DD-PBE0 on HSE06 geometries gives Fe at the Ga position neighboring Li at the Ga position in gallium(III) nitride (GaN) (charge 0, spin 5/2, about C1 symmetry, nucleus: Ga with 4 N at 1.93 to 1.95 Å, 5.54 Å from the atom with the most spin) (remark: the ground state is unsure; may be spin-contaminated; the isotropic part lacks core polarization) a Fermi contact term for ⁶⁹Ga of -18.7 MHz and a b(⁶⁹Ga) (axial hf term, A∥ = a + 2b) of 0.27 MHz.